Simulation summary

- Si(001)-(2×1):H surface with SB steps of the nonrebonded type, bare only at the reaction site, reaction B2H6(g) → BH3* + BH3(g) (dissociative adsorption) at two neighbouring atoms of a step's edge (bare Si and bare Si), surface cell area 4.73 nm²: r2SCAN+rVV10 (remark: this method missed its lab check on barriers; a spin crossing wasn't calculated; no saddle was found) activation barrier (from the adsorbed state) 1.29 eV, overall barrier (largest rise from any state to a later one, desorption included) 1.29 eV
- amorphous SiO2 with 4.1 OH/nm², reaction O-H* + SiH3Me → O-SiH2Me* + H2 (SiH3Me = methylsilane), 1.45 nm² surface unit cell: ωB97M-V//r2SCAN+rVV10 (remark: r2SCAN+rVV10 missed its lab check on barriers; one patch of a glass that a learned potential made; the slab has a lower form) activation barrier (from the adsorbed state) 1.78 eV, transition-state energy (relative to the separated reactants) 1.25 eV